r²SCAN run on L12 CrPd₃ (No. 221) finished: E_form = -0.17 eV per atom
GGA-PBEsol run on BeMg3O4 (I-42m) finished: E_form = -2.61 eV per atom
GGA-PBEsol run on MnCo₂S₄ (No. 2) (remark: not the ground state) finished: E_form = -0.58 eV per atom
r2SCAN+rVV10 run on TiRh3 (Pm-3m) (remark: doubtful: it includes the strain energy of another functional's geometry) finished: E_form = -0.67 eV per atom
PET-OMAD-S+D3(BJ) (machine-learned potential) run on Na2ZnSnS4 (I-42m) finished: E_form = -0.87 eV per atom
r²SCAN run on Cu8Se3O (F-43m) finished: E_form = 0.02 eV per atom
GGA-PBEsol run on Mg₂PtO₄ (No. 55) finished: E_form = -1.83 eV per atom
OFR2 run on Mg₂Sc₂Cu (No. 139) (remark: doubtful: it includes the strain energy of another functional's geometry) finished: E_form = -0.13 eV per atom
vdW-DF3-opt2 run on Si₂C₃ (No. 12) (remark: doubtful: it includes the strain energy of another functional's geometry) finished: E_form = 0.58 eV per atom
GGA-PBEsol run on Ga₂Al₂B₃As₇ (No. 119) finished: E_form = -0.04 eV per atom
PBEsol+D3 run on Cs₂MgPbSe₄ (No. 121) finished: E_form = -1.02 eV per atom
RPA@r2SCAN run on Li₂BaGeO₄ (No. 121) finished: E_form = -2.44 eV per atom
RPA@r2SCAN run on InBiS₂ (No. 160) finished: E_form = -0.45 eV per atom
LDA run on ordered Mg₀.₅Zn₀.₅IrGa (No. 164) finished: E_form = -0.34 eV per atom
GGA-PBEsol run on Hf₃RuZn₂ (No. 123) finished: E_form = -0.39 eV per atom
rev-vdW-DF2 run on Hf3NbCN3 (Immm) (remark: doubtful: it includes the strain energy of another functional's geometry) finished: E_form = -1.67 eV per atom